B2 RuAl, Li_Al center, site fraction 1/16; LDA; mean density of states in a window of roughly ±0.4 eV centred on EF 0.829 states/eV per atom
Y8SbAs3Te4 (R-3m, rhombohedral), V_Y⁰ center (next to 3 As and 3 Te), supercell of 32 atoms; r²SCAN; mean density of states in a window of roughly ±0.4 eV centred on EF 0.308 states/eV per atom
TaAu5 (Amm2, orthorhombic); HSE06; mean density of states in a window of roughly ±0.4 eV centred on EF 0.403 states/eV per atom
ScZrBi (I4/mmm, tetragonal), Nb_Zr center, site fraction 1/10; BEEF-vdW; mean density of states in a window of roughly ±0.4 eV centred on EF 0.971 states/eV per atom
CaZn11 (I41/amd, tetragonal), V_Zn⁰ center (site 3 of 3), supercell of 24 atoms; LDA; mean density of states in a window of roughly ±0.4 eV centred on EF 0.237 states/eV per atom
YbNi5 (P6/mmm), Co substituting for Ni (8-fold site), 1 in 30; SOGGA (remark: 4f moments left out); mean density of states in a window of roughly ±0.4 eV centred on EF 1.438 states/eV per atom; spin polarization near EF -38.88 %; total spin moment per cell 13.89 μ_B; highest spin moment of any atom 1.607 μ_B
AgAuSn8 (C222, orthorhombic); LDA (VWN); mean density of states in a window of roughly ±0.4 eV centred on EF 0.439 states/eV per atom
La6Ge3I5 (P-1); HISS; mean density of states in a window of roughly ±0.4 eV centred on EF 0.204 states/eV per atom